DFT results

1. adsorbate-free amorphous HfO$_2$, reaction Mo(PhEt)2 → Mo(PhEt)* + PhEt (Mo(PhEt)2 = bis(ethylbenzene)molybdenum), 1.19 nm² cell, gas at 10 Pa: transition-state theory on r2SCAN+rVV10 (remark: this method missed its lab check on sticking probabilities; a higher saddle may lie on the way; a lower path may exist; an unconfirmed saddle; an upper limit; crowded by its periodic images; one patch of a glass that a learned potential made) log₁₀ of the net reaction rate per surface site (s⁻¹) at 150 °C, side reactions ignored -7.8, log₁₀ of the net reaction rate per surface site (s⁻¹) at 250 °C, side reactions ignored -4.4, log₁₀ of the net reaction rate per surface site (s⁻¹) at 350 °C, side reactions ignored -3.9, log₁₀ of the net reaction rate per surface site (s⁻¹) at 450 °C, side reactions ignored -3.6
2. wurtzite CoO(0001) with 5.7 bridging OH per nm² (a model of cobalt's native oxide), carrying the product of MoO2Cl2 → MoO2Cl* + Cl*, reaction MoO2Cl* + H2 → MoHO2* + HCl, 1.40 nm² cell, gas at 10 Pa: transition-state theory on rev-vdW-DF2//r2SCAN+rVV10 (remark: not checked against measurements; this method nearly closes the oxide's gap) log₁₀ of the net reaction rate per surface site (s⁻¹) at 150 °C, side reactions ignored -12.3, log₁₀ of the net reaction rate per surface site (s⁻¹) at 250 °C, side reactions ignored -9.5, log₁₀ of the net reaction rate per surface site (s⁻¹) at 350 °C, side reactions ignored -7.6, log₁₀ of the net reaction rate per surface site (s⁻¹) at 450 °C, side reactions ignored -6.2
3. SiOCH, modeled as methylated amorphous SiO$_2$ with 2.8 Si-CH$_3$ and 1.4 OH per nm², reaction O-[C3H9Si]* + Al(iBu)3 → O-Al(iBu)2* + [C3H9Si]iBu (Al(iBu)3 = triisobutylaluminium) at a full inhibitor layer of (dimethylamino)trimethylsilane (bound by SiMe3(NMe2) + H* → SiC3H9* + C2H7N; 0.7 per nm²), 1.45 nm² cell, gas at 10 Pa: transition-state theory on rev-vdW-DF2//r2SCAN+rVV10 (remark: not checked against measurements; one patch of a glass that a learned potential made; the slab may have a lower form; with estimated vibrations) base-10 logarithm of the unimolecular rate constant from the adsorbed state in s⁻¹ at 250 °C -6.8
4. TiN(111), with a full layer of O in the places of the next N, and H on one O in three, carrying the product of O-H* + MoCp2H2 → O-MoH(C5H5)2* + H2, reaction MoH(C5H5)2* + H2 → MoH2(C5H5)2* + H* (with that H on an atom that held the fragment), 0.93 nm² cell, gas at 10 Pa: transition-state theory on rev-vdW-DF2//r2SCAN+rVV10 (remark: not checked against measurements; a structure isn't fully relaxed; the precursor's own reaction is doubtful; the reference surface relaxed to a lower form) Arrhenius parameter E$_a$ for the rate constant from the adsorbed state at 250 °C 1.00 eV, base-10 logarithm of the unimolecular rate constant from the adsorbed state in s⁻¹ at 250 °C 1.5, lg of the reactive collision probability at the surface at 250 °C -11.7
5. bare Ru(0001), HfCl4 adsorbed on a full inhibitor layer of acetone (bound by acetone → C3H5O* + ½ H2; 4.4 per nm²), less one molecule per cell,, 1.57 nm² cell: rev-vdW-DF2//r2SCAN+rVV10 (remark: not checked against measurements) ΔE$_{ads}$ for the molecularly adsorbed state (negative = stable) -1.13 eV
6. bare W-terminated (0001) WC, tetrakis(ethylmethylamido)hafnium adsorbed, 0.88 nm² cell: r2SCAN+rVV10 (remark: a lower, reacted state exists; crowded by its periodic images) shortest distance from the molecule's N to the surface's W 2.37 Å, maximum Hf-N bond elongation upon adsorption 6 %, net charge of the adsorbed molecule by Bader charge analysis -0.44 e
7. amorphous Si$_3$N$_4$ film surface with NH$_2$ and NH site densities of 4.3 and 4.3 nm⁻², respectively, reaction N-H* + HfCp(NMe2)3 → N-Hf(C5H5)(NMe2)2* + HNMe2 (HfCp(NMe2)3 = (cyclopentadienyl)tris(dimethylamido)hafnium) at a full inhibitor layer of octylphosphonic acid (bound by OctPO3H2 + NH2* → PC8H18O3* + NH3; 4.3 per nm²), 1.16 nm² cell: ωB97M-V//r2SCAN+rVV10 (remark: not checked against measurements; from a constrained structure, not a true saddle; its edge-sharing tetrahedra may be unusually reactive; one patch of a glass that a learned potential made; other bonds change too; the slab has a lower form) apparent activation energy relative to the separated reactants 13.11 eV, energy barrier with respect to the adsorbed state 13.82 eV, inhibitor-induced shift in transition-state energy (inhibited minus uninhibited surface, each at its best site) 13.65 eV
8. OH-terminated a-MoO$_3$ (4.1 OH/nm²) as a model for molybdenum native oxide, reaction O-H* + MoCl5 → O-MoCl4* + HCl at a full inhibitor layer of acetic acid (bound by AcOH + OH* → C2H3O2* + H2O; 4.1 per nm²), less one molecule per cell,, 1.46 nm² cell, gas at 10 Pa: transition-state theory on optB88-vdW//r2SCAN+rVV10 (remark: not checked against measurements; a structure isn't fully relaxed; from a constrained structure, not a true saddle; one patch of a glass that a learned potential made; the products lie above the transition state; the reference layer relaxed to a lower form; with estimated vibrations) lg of the reactive collision probability at the surface at 400 °C -0.7
9. clean (110) facet of W, reaction [C6H5N]H* + HfCl4 → [C6H5N]HfCl3* + HCl at a full inhibitor layer of aniline (bound by aniline → C6H6N* + ½ H2; 2.7 per nm²), less one molecule per cell,, 1.48 nm² cell, gas at 10 Pa: transition-state theory on optB88-vdW//r2SCAN+rVV10 (remark: not checked against measurements; from a constrained structure, not a true saddle; with estimated vibrations) Arrhenius parameter E$_a$ for the rate constant from the adsorbed state at 250 °C 1.15 eV, base-10 logarithm of the unimolecular rate constant from the adsorbed state in s⁻¹ at 250 °C 2.1, lg of the reactive collision probability at the surface at 250 °C 0.0
10. amorphous Al2O3 with 7.2 F per nm², reaction Ru(EtCp)2 → Ru(EtCp)* + EtCp* (Ru(EtCp)2 = bis(ethylcyclopentadienyl)ruthenium), 1.11 nm² cell: rev-vdW-DF2//r2SCAN+rVV10 (remark: r2SCAN+rVV10 missed its lab check on barriers; an unconfirmed saddle; crowded by its periodic images; one patch of a glass that a learned potential made; the saddle may be that of another motion; the slab has a lower form) energy barrier with respect to the adsorbed state 3.51 eV, apparent activation energy relative to the separated reactants 2.37 eV
11. bare Mo(110), reaction [C6H5N]H* + Si(NCO)4 → [C6H5N]Si(NCO)3* + HNCO at a full inhibitor layer of aniline (bound by aniline → C6H6N* + ½ H2; 2.6 per nm²), 1.54 nm² cell, gas at 10 Pa: transition-state theory on rev-vdW-DF2//r2SCAN+rVV10 (remark: not checked against measurements; a higher saddle may lie on the way; no saddle was found; the products lie above the transition state; with estimated vibrations) lg of the reactive collision probability at the surface at 250 °C -13.8
12. (3 OH + 1 H$_2$O) per 4 top Ga atoms on GaN(0001), reaction MoF6 → MoF5* + F*, 1.05 nm² cell, gas at 10 Pa: transition-state theory on optB88-vdW//r2SCAN+rVV10 (remark: r2SCAN+rVV10 missed its lab check on sticking probabilities; includes a surface proton's move; other bonds change too; the polar slab has an unscreened field; the product can fall back, so it assumes a further step that takes 1 s; the saddle may be that of another motion; the slab has a lower form; with estimated vibrations) log₁₀ of the net reaction rate per surface site (s⁻¹) at 150 °C, side reactions ignored -1.2, log₁₀ of the net reaction rate per surface site (s⁻¹) at 250 °C, side reactions ignored 0.7, log₁₀ of the net reaction rate per surface site (s⁻¹) at 350 °C, side reactions ignored -0.4, log₁₀ of the net reaction rate per surface site (s⁻¹) at 450 °C, side reactions ignored -2.3